DFT results

formula; space group; system; method; remark; result
Ga2PN; P4/mmm; +2.4% biaxial strain in the (001) plane, other dimensions held; LAK; -; "density of electronic states g(E) within roughly 0.2 eV on either side of the Fermi level 0.457 states/eV per atom; Fermi velocity averaged over the Fermi surface 4.611 10⁵ m/s; strain energy E_s 13.80 meV per atom; mean biaxial stress (tension positive) 5.780 GPa"
Zr3Rh2AuAl3; P-62m; -; PBEsol; doubtful: the average over energy may be far from the value at the Fermi level itself, and can even change the other way; density of electronic states g(E) within roughly 0.2 eV on either side of the Fermi level 0.380 states/eV per atom
Al5CoW; P4/mmm; -; HISS; -; "density of electronic states g(E) within roughly 0.2 eV on either side of the Fermi level 0.480 states/eV per atom; single-crystal elastic constant C11 92.88 GPa; single-crystal elastic constant C12 237.9 GPa; single-crystal elastic constant C13 120.2 GPa; single-crystal elastic constant C33 263.9 GPa; single-crystal elastic constant C44 87.21 GPa"
AuPd2Sr; R-3m; -; r2SCAN; -; "density of electronic states g(E) within roughly 0.2 eV on either side of the Fermi level 0.341 states/eV per atom; Fermi velocity averaged over the Fermi surface 8.457 10⁵ m/s; directionally averaged bare plasma frequency 5.565 eV; intraband plasma energy for polarisation parallel to the basal plane 6.430 eV; c-axis Drude plasma frequency 3.198 eV; (ρλ)_avg over directions 14.92 10⁻¹⁶ Ω m²"
Ir6RuHf; P4/mmm; -; r2SCAN; -; density of electronic states g(E) within roughly 0.2 eV on either side of the Fermi level 0.772 states/eV per atom
Mn3Al2Hf; P4/mmm; [100], [001] shear strain component = +3.6%; AM05; -; "density of electronic states g(E) within roughly 0.2 eV on either side of the Fermi level 1.064 states/eV per atom; DOS spin polarization near E_F -38.11 %; maximum spin magnetic moment on a single atom 2.768 μ_B"
InAuCa2; P4/mmm; -; OFR2; -; density of electronic states g(E) within roughly 0.2 eV on either side of the Fermi level 0.594 states/eV per atom
antiperovskite ZnCu3N; -; -; r2SCAN; -; "density of electronic states g(E) within roughly 0.2 eV on either side of the Fermi level 0.407 states/eV per atom; directionally averaged bare plasma frequency 4.590 eV; (ρλ)_avg over directions 13.75 10⁻¹⁶ Ω m²"
Mg7Zn; Fm-3m; -; PBEsol+D3; doubtful: the k-mesh, or the interpolation on it, may be too coarse; density of electronic states g(E) within roughly 0.2 eV on either side of the Fermi level 0.452 states/eV per atom
NbNi; P4/mmm; -; LDA; -; "density of electronic states g(E) within roughly 0.2 eV on either side of the Fermi level 0.909 states/eV per atom; Fermi velocity averaged over the Fermi surface 4.584 10⁵ m/s"
ZnVSc2N; P4/mmm; -; LDA; -; "density of electronic states g(E) within roughly 0.2 eV on either side of the Fermi level 0.654 states/eV per atom; DOS spin polarization near E_F -7.22 %; maximum spin magnetic moment on a single atom 0.924 μ_B"
Ga2InPSb2; P3m1; using the InGa2PAs2 cell parameters; PBEsol+D3(BJ); -; density of electronic states g(E) within roughly 0.2 eV on either side of the Fermi level 0.114 states/eV per atom
CuCd3; Pmm2; -; PBEsol; -; "density of electronic states g(E) within roughly 0.2 eV on either side of the Fermi level 0.238 states/eV per atom; Fermi velocity averaged over the Fermi surface 12.93 10⁵ m/s; modulus of rigidity (Hill average) 31.14 GPa; Hill-averaged Young's modulus 82.95 GPa; directionally averaged bare plasma frequency 8.298 eV; (ρλ)_avg over directions 10.07 10⁻¹⁶ Ω m²"
Zr2CAs; R3m; on the lattice of Ti2CAs; HSE06; -; "density of electronic states g(E) within roughly 0.2 eV on either side of the Fermi level 0.454 states/eV per atom; Fermi velocity averaged over the Fermi surface 5.305 10⁵ m/s"
AgPd3Zr2; P4mm; -; LAK; -; density of electronic states g(E) within roughly 0.2 eV on either side of the Fermi level 0.355 states/eV per atom
Sn2GePb5; Pm; (001) in-plane biaxial strain of +4.5%; PBEsol+SOC; -; density of electronic states g(E) within roughly 0.2 eV on either side of the Fermi level 0.205 states/eV per atom
NiCrBaAs2; I-4m2; -; r2SCAN; doubtful; "density of electronic states g(E) within roughly 0.2 eV on either side of the Fermi level 0.343 states/eV per atom; DOS spin polarization near E_F 97.72 %; maximum spin magnetic moment on a single atom 2.874 μ_B"
CoFe3Nb2; R-3m; -; r2SCAN-L; -; "density of electronic states g(E) within roughly 0.2 eV on either side of the Fermi level 1.172 states/eV per atom; DOS spin polarization near E_F -14.87 %; maximum spin magnetic moment on a single atom 1.486 μ_B"
SnSi3C6; Cm; P = 10 GPa; PBEsol; -; density of electronic states g(E) within roughly 0.2 eV on either side of the Fermi level 0.170 states/eV per atom
Mg3Ca; Pm-3m; on the lattice of Mg3Y; HSEsol; -; density of electronic states g(E) within roughly 0.2 eV on either side of the Fermi level 0.497 states/eV per atom
Cu4PdCa; F-43m; using the CaPdAg4 cell parameters; HISS; -; density of electronic states g(E) within roughly 0.2 eV on either side of the Fermi level 0.288 states/eV per atom
ZnTi2Ge; I4/mmm; -; LAK; -; "density of electronic states g(E) within roughly 0.2 eV on either side of the Fermi level 0.625 states/eV per atom; Fermi velocity averaged over the Fermi surface 3.795 10⁵ m/s"
Ta2MoPd; Fm-3m; -; HSE06; -; "density of electronic states g(E) within roughly 0.2 eV on either side of the Fermi level 0.867 states/eV per atom; Fermi velocity averaged over the Fermi surface 4.390 10⁵ m/s"
Hg3Na2KSbP; R3m; using the KNa2Au3SbP cell parameters; BEEF-vdW; -; density of electronic states g(E) within roughly 0.2 eV on either side of the Fermi level 0.714 states/eV per atom
Sn2Ni3Ag2; R-3m; -; LDA; -; density of electronic states g(E) within roughly 0.2 eV on either side of the Fermi level 0.465 states/eV per atom
CuLaSb; P63/mmc; -; PBEsol; -; "density of electronic states g(E) within roughly 0.2 eV on either side of the Fermi level 0.856 states/eV per atom; modulus of rigidity (Hill average) 48.02 GPa; Hill-averaged Young's modulus 120.6 GPa; single-crystal elastic constant C11 162.9 GPa; single-crystal elastic constant C12 66.63 GPa; single-crystal elastic constant C13 50.94 GPa"
AgCu5; R32; on the lattice of RhCu5; PBEsol; -; "density of electronic states g(E) within roughly 0.2 eV on either side of the Fermi level 0.320 states/eV per atom; directionally averaged bare plasma frequency 8.184 eV; intraband plasma energy for polarisation parallel to the basal plane 8.432 eV; c-axis Drude plasma frequency 7.666 eV; (ρλ)_avg over directions 7.489 10⁻¹⁶ Ω m²; ρλ figure of merit for basal-plane transport 6.991 10⁻¹⁶ Ω m²"
Al4Cu2Rh; Cmmm; -; vdW-DF3-opt1; -; density of electronic states g(E) within roughly 0.2 eV on either side of the Fermi level 0.241 states/eV per atom
GeC; P-6m2; -; PBEsol; -; "density of electronic states g(E) within roughly 0.2 eV on either side of the Fermi level 0.373 states/eV per atom; Fermi velocity averaged over the Fermi surface 9.957 10⁵ m/s; ΔE (vs. R3m phase) 1148 meV per atom"
Cu7Ga; Fm-3m; -; HSE06; doubtful: the k-mesh, or the interpolation on it, may be too coarse; density of electronic states g(E) within roughly 0.2 eV on either side of the Fermi level 0.165 states/eV per atom
Pb4GeSn3; Cmm2; +3.6% uniaxial strain along [001]; HSE06; -; "density of electronic states g(E) within roughly 0.2 eV on either side of the Fermi level 0.134 states/eV per atom; strain energy E_s 4.841 meV per atom; longitudinal stress in uniaxial tension (+) or compression (−) 1.177 GPa"
CrB-type YSi; Cmcm; -1.5% biaxial strain in the (100) plane; r2SCAN; -; "density of electronic states g(E) within roughly 0.2 eV on either side of the Fermi level 0.465 states/eV per atom; Fermi velocity averaged over the Fermi surface 4.834 10⁵ m/s; strain energy E_s 6.010 meV per atom; mean biaxial stress (tension positive) -3.053 GPa"